Q: What does DFT-PBEsol give for cubic Ca2Pt (space group Fm-3m)?
A: The DOS within ~0.2 eV of EF is 0.253 states/eV per atom and the avg. Fermi velocity vF is 4.417 10⁵ m/s.

Q: What does DFT-PBEsol give for tetragonal Gd2NBi (space group P4/nmm)?
A: The DOS within ~0.2 eV of EF is 0.102 states/eV per atom, the spin polarisation near the Fermi level is 60.20 %, the modulus of rigidity (Hill average) is 33.24 GPa, the modulus of elasticity (Hill average) is 86.46 GPa, the C11 is 126.5 GPa and the C12 is 90.87 GPa.